Calculated properties

| Compound | System | Theory | Remark | Result |
|---|---|---|---|---|
| rutile TiO2 with 1 In for Ti and 1 interstitial Li in 8 formula units | lowest arrangement found, stress-free, space group P1, the ideal rutile cell's axes a ≤ b, single domain at 0 K and fixed strain | PBEsol | the same calculation in r2SCAN+rVV10 missed its lab check; functionals disagree on how polar it is; the cell is polar, so this may be a frozen ferroelectric's response; undoped rutile TiO2 comes out much too soft | permittivity between fields of ±1 MV/cm (along c) 91.3; polarization induced by 1 MV/cm (along c, in the stiffer sense) 7.40 μC/cm²; energy density stored at 1 MV/cm (along c, in the stiffer sense) 3.61 J/cm³; polarization induced by 1 MV/cm (along c, in the softer sense) 8.59 μC/cm²; energy density stored at 1 MV/cm (along c, in the softer sense) 4.41 J/cm³ |
| electron-attachment-induced cleavage of vapor-phase AlH₂Cl into neutral AlHCl and the atomic hydrogen anion | - | ωB97M-V//ωB97X-D3(BJ) | not checked against measurements | thermochemical threshold energy at 0 K 2.84 eV |
| amorphous Ta2O5 with 4.7 OH per nm² | reaction C6H6N* + H2 → aniline + H* at a full inhibitor layer of aniline (bound by aniline + OH* → C6H6N* + H2O; 3.9 per nm²), 1.27 nm² cell, gas at 10 Pa | transition-state theory on r2SCAN+rVV10 | this method missed its lab check on layers' densities and losses; one patch of a glass that a learned potential made; the loss may only thin the layer; the slab has a lower form | log10 of the net rate per site in s⁻¹, ignoring competing reactions (150 °C) -12.1; log10 of the net rate per site in s⁻¹, ignoring competing reactions (250 °C) -9.3; log10 of the net rate per site in s⁻¹, ignoring competing reactions (350 °C) -7.4; log10 of the net rate per site in s⁻¹, ignoring competing reactions (450 °C) -6.0 |
| [InF(OH)(H₂O)₄]+ (solvent: water) | octahedral coordination, spin singlet | B3LYP-D4/C-PCM with 12 explicit outer waters | - | mean bond length from In to F 2.095 Å; mean bond length from In to hydroxide 2.118 Å; mean bond length from In to water 2.231 Å; number of hydrogen bonds donated to the outer waters 9; number of hydrogen bonds accepted from the outer waters 4 |
| reaction AlH2(dmap)* → AlH2* + dmap* on Al-terminated θ-CuAl2(001) | dmap: 1-dimethylamino-2-propoxide | RPBE//rev-vdW-DF2 | this method puts whole depositions too far uphill | reaction energy (each species adsorbed separately) 0.46 eV |
| hydroxylated monoclinic HfO₂ (1̄11) facet with 2.3 terminal OH and 2.3 μ-OH groups per nm² | Cl atom (in Cl4Ta; bonded to Ta, and to Hf of the surface; Cl-Ta 2.49 Å, Cl-surface Hf 2.59 Å) of the adsorbed product of the step O-H* + TaCl5 → O-TaCl4* + HCl, surface coverage 0.76 nm⁻² | PBEsol ΔSCF on r2SCAN+rVV10 geometries | its lab check passed, but had no case like this; the product may have lower forms | core-level Cl 2p3/2 binding energy (from the vacuum level of the adsorbate-free surface, calibrated to one measured line) 204.11 eV |
| gas-phase ion-pair dissociation e⁻ + SnClBr₂ → SnClBr⁺ + Br⁻ + e⁻ | - | PBE0-D3(BJ)//ωB97X-D3(BJ) | not checked against measurements | thermochemical threshold energy at 0 K 7.83 eV |
| dissociative ionization of gaseous CF₃CH₂ by electron impact to give rearranged CF₃CH⁺, neutral H and 2 outgoing electrons | parent molecule: 2,2,2-trifluoroethyl radical | PBE0-D3(BJ)//ωB97X-D3(BJ) | not checked against measurements | thermochemical threshold energy at 0 K 12.25 eV |
| the gas-phase ion-pair formation e⁻ + ZrCl4(NCMe) → ZrCl4⁻ + MeCN⁺ + e⁻ | NCMe: acetonitrile | B2GP-PLYP-D3(BJ)//ωB97X-D3(BJ) | not checked against measurements | thermochemical threshold energy at 0 K 11.31 eV |
| a-Al₂O₃ (F coverage: 7.2 nm⁻²) | aniline adsorbed, in-plane cell area 1.11 nm² | HSE06-D3(BJ)//r2SCAN+rVV10 | not checked against measurements; includes a rearrangement of the surface; one patch of a glass that a learned potential made; the slab has a lower form | molecular adsorption energy (negative if bound) -2.12 eV |
| the aqueous cleavage of the Si-O bond of Si(OH)2F-OSiH3 (a cluster model of SiO2) by acid hydrolysis with H3O⁺ | 2 further explicit waters, etchant at 1 mol/L, associative path | DLPNO-CCSD(T)/CBS//B3LYP-D4 plus ωB97M-V/SMD solvation | this method missed its lab check; probably too high, as the hydronium must stay beside the bond | Gibbs energy of the reactant complex relative to the separated reactants (25 °C) 26.8 kJ/mol; Gibbs energy of the first transition state relative to the separated reactants (Si-O forms and H transfer, 25 °C) 83.1 kJ/mol; Gibbs energy of the first intermediate relative to the separated reactants (adduct, 25 °C) 81.9 kJ/mol; Gibbs energy of the second intermediate relative to the separated reactants (adduct, 25 °C) 81.7 kJ/mol; Gibbs energy of the third transition state relative to the separated reactants (Si-O breaks, 25 °C) 81.0 kJ/mol; Gibbs energy of the product complex relative to the separated reactants (25 °C) 49.8 kJ/mol |
| reaction SiH2SiH2* → 2 SiH2* on Si-terminated C49-TiSi2(021) (axes a < c < b) | - | harmonic transition-state theory on rev-vdW-DF2 | this method missed its lab check on barriers; the saddle has no imaginary mode on a rigid slab; an earlier saddle may be higher | log10 of the forward rate constant in s⁻¹ (200 °C) 6.1; log10 of the forward rate constant in s⁻¹ (300 °C) 7.3; log10 of the forward rate constant in s⁻¹ (400 °C) 8.2; log10 of the backward rate constant in s⁻¹ (300 °C, per site at unit coverages) 11.3 |
| gaseous RuCl(CO)4 | name: tetracarbonylchlororuthenium | B2GP-PLYP-D3(BJ)//ωB97X-D3(BJ) | not checked against measurements | vertical ionization energy 8.00 eV; adiabatic ionization energy 7.67 eV; vertical electron affinity 2.45 eV; adiabatic electron affinity 3.04 eV; anion vertical detachment energy 4.06 eV |
| (101) surface of α-cristobalite SiO₂ with a single-silanol density of 4.9 nm⁻² | C atom (in C12H15Hf; bonded to 3 C and Hf; one of 2 alike) of the adsorbed product of the step O-Hf(MeCp)2(OMe)* → O-HfH(MeCp)2* + H2C=O (earlier: Hf(MeCp)2Me(OMe) binds at O-H and loses Me as CH4), surface coverage 0.61 nm⁻² | PBEsol ΔSCF on r2SCAN+rVV10 geometries | not checked against measurements; the product may have lower forms | core-level C 1s binding-energy shift (relative to C bonded to 3 C and Hf in gaseous Hf(MeCp)2Me(OMe)) 0.53 eV |
| the gas-phase dissociation AcOEt → OAc + C2H5 | parent molecule: ethyl acetate | ωB97M-V//ωB97X-D3(BJ) | not checked against measurements | bond dissociation energy at 0 K 3.83 eV |
| interstitial O at the asymmetric 22° grain boundary (10 -9 -1 7)/(5 -11 6 7) in hcp Ru | site ranked 11 of 136 from the most stable by a learned potential, 0.84 solute atoms per nm² | PBEsol | not checked against measurements; the solute changed the boundary's structure | segregation energy from its most stable site in bulk Ru (negative if bound) -2.15 eV |
| AlN(0001) with a mixed 3:1 NH₂:NH₃ termination, one group on every top Al atom | reaction N-H* + MoCp2H2 → N-MoH2(C5H5)* + CpH (MoCp2H2 = bis(cyclopentadienyl)dihydridomolybdenum), in-plane cell area 1.00 nm² | HSE06-D3(BJ)//r2SCAN+rVV10 | not checked against measurements; other bonds change too; the polar slab has an unscreened field | reaction energy (from the separated reactants to the separated products) 0.91 eV |
| gas-phase reaction Lu(NMe2)3 → Lu(NMe2)2 + NMe2 | - | CCSD(T)//PBE0-D3(BJ) | not checked against measurements | bond dissociation enthalpy at 298 K 340.9 kJ/mol |
| a shorted capacitor of polar (Pca21) Hf0.5Zr0.5O2 (001) between Mo(110) electrodes | 8 cation planes thick, ordered alloy, bcc Mo strained to fit the film, abrupt single-domain model, polarization counted from cubic fluorite, with Nb in place of all the outermost cations and 1/2 O added for each outermost cation at its top interface, polarized away from the top interface, planes counted from the interface that the polarization points away from | r2SCAN+rVV10 | not checked against measurements | out-of-plane polar cation-anion offset in cation plane 7 0.26 Å |
| gaseous PH2Cl | name: chlorophosphine | ωB97M-V//ωB97X-D3(BJ) | not checked against measurements | adiabatic ionization energy 9.67 eV; adiabatic electron affinity 0.61 eV; anion vertical detachment energy 2.46 eV |
| gas-phase dissociative electron attachment e⁻ + GaEt3 → GaEt2 + C2H5⁻ | - | r2SCAN-D4//ωB97X-D3(BJ) | not checked against measurements | thermochemical threshold energy at 0 K 3.15 eV |
| H adsorbed on free-standing monolayer 1T-SnS₂ | - | HSE06 | such sites, shapes and spins missed their lab check | net spin moment (charge +1) 0.0 μB; distance from the H atom to its nearest neighbour, S (charge +1) 1.35 Å; height of the H atom above the sheet's outer atomic plane (charge +1) 1.17 Å; Bader charge of the H atom (charge +1) 0.07 e; net spin moment (charge 0) 1 μB; distance from the H atom to its nearest neighbour, S (charge 0) 1.36 Å |
| pristine Ir(111) | C atom (in C2H6N; bonded to 3 H and N; one of 2 alike) of reacted Sn(NMe2)4 (split into C6H18N3Sn (on Ir) and C2H6N (on Ir)), surface coverage 0.98 nm⁻² | r2SCAN ΔSCF on r2SCAN+rVV10 geometries | its lab check passed, but had no case like this; other products may be lower | core-level C 1s binding energy (from the Fermi level, calibrated to one measured line) 284.98 eV |
| gas-phase abstraction reaction of TiF₄ with SiH₃ to give TiF₃ and SiH₃F | - | PBE0-D3(BJ)//ωB97X-D3(BJ) | the same calculation in ωB97M-V missed its lab check on transition metals' reaction enthalpies | reaction enthalpy at 298 K -66.2 kJ/mol |
| electron-attachment-induced cleavage of vapor-phase TiF(OH)₂ into neutral Ti(OH)₂ and the atomic fluorine anion | - | ωB97M-V//ωB97X-D3(BJ) | not checked against measurements | thermochemical threshold energy at 0 K 3.00 eV |
| Si₃N₄(0001) (β phase) covered by NH₂ at 6.0 per nm² and NH at 6.0 per nm² | etch step (*N)2(*NH)Si(NH2) + HF(g) → (*N)2(*NH)SiF + NH3(g) (HF replacing NH2, with a neighbouring group of the surface as the proton's relay), 1.50 nm² slab cell | ωB97M-V//r2SCAN+rVV10 | r2SCAN+rVV10 missed its lab check on barriers; a higher saddle may lie on the way; the saddle covers only a later part of the step; the saddle covers only part of the step | reverse barrier (from the adsorbed products) 2.33 eV |
| substitutional Al on one Si site 1.9 Å below the Si-terminated NbSi₂(101̄2) surface | - | r2SCAN+rVV10 on rescaled rev-vdW-DF2 geometries | the same calculation in rev-vdW-DF2 missed its lab check on pure metals | substitution energy (Al taken from solid Al, Si returned to solid Si) 0.57 eV; segregation energy (from the like site 4.1 Å deep, negative if this site is favored) 0.23 eV |
| ruthenium ad-atom on a single freestanding sheet of 2H-phase MoSe₂ | - | rev-vdW-DF2 | the same atoms are lower as another defect; such values missed their lab check | transition level above valence band (+1/0) 0.15 eV; transition level below conduction band (+1/0) 1.35 eV; transition level relative to the vacuum level (+1/0) -5.39 eV; transition level above valence band (0/-1) 1.20 eV; transition level below conduction band (0/-1) 0.30 eV; transition level relative to the vacuum level (0/-1) -4.34 eV |
| clean TiN (100) facet | reaction [CH3O]* + Hf(NMe2)4 → NMe2* + [CH3O]Hf(NMe2)3 (Hf(NMe2)4 = tetrakis(dimethylamido)hafnium) at a full inhibitor layer of trimethoxy(propyl)silane (bound by Si(nPr)(OMe)3 → SiC5H13O2* + CH3O*; 1.7 per nm²), in-plane cell area 1.78 nm² | rev-vdW-DF2//r2SCAN+rVV10 | not checked against measurements; an unconfirmed saddle | transition-state energy (relative to the separated reactants) 0.68 eV |
| the aqueous cleavage of the Si-O bond of Si(OSiH3)F2-OSiH3 (a cluster model of SiO2) by HF with HCl | 3 further explicit waters, etchant at 1 mol/L, its parts already together, associative path | B3LYP-D4/C-PCM | this method missed its lab check | Gibbs energy rise at 25 °C (between the two points that set ωB97M-V's barrier) 57.2 kJ/mol |
| two-atom system of uncharged Ar and Pd in free space | lowest state found, positive when the dipole vector (− to +) points toward Pd | scalar-relativistic r2SCAN | - | dipole moment (0.6 Å apart) -0.69 D; dipole moment (0.7 Å apart) -2.33 D; dipole moment (0.8 Å apart) -0.98 D; dipole moment (0.9 Å apart) 0.40 D; dipole moment (1 Å apart) 1.27 D; dipole moment (1.1 Å apart) 1.77 D |
| gas-phase ion-pair dissociation e⁻ + HOCl → OH⁺ + Cl⁻ + e⁻ | - | ωB97M-V//ωB97X-D3(BJ) | not checked against measurements | thermochemical threshold energy at 0 K 11.77 eV |